Computed values

Q: What does LDA on r²SCAN+rVV10 geometries give for a free-standing (0001) film of 7 cation layers cut from wurtzite (P63mc) AlN (2×2 cell, with 3 × (OH⁻ added on the positive face and H⁺ added on the negative face), doped with 1 Ga for Al per 33 Å² cell, dopants in the outermost cation layer at the polarization's positive face) (remark: the same calculation in r2SCAN+rVV10 missed its lab check)?
A: The Ga segregation energy from the middle of the slab, negative values favourable is 0.056 eV per Ga.

Q: What does PBEsol on r²SCAN+rVV10 geometries give for a slab model of the tetragonal ZrO2 (101) surface (P42/nmc, free-standing, 6 cation layers) (Miller indices based on a 3.6 × 3.6 × 5.2 Å unit cell, unpassivated, 2 Ga_Zr + 1 V_O per 45 Å² cell, Ga in the surface cation layer) (remark: the same calculation in r2SCAN+rVV10 missed its lab check; the doped film is only metastable with the dopants in the middle)?
A: The Ga segregation energy from the middle of the slab, negative values favourable is -0.529 eV per Ga.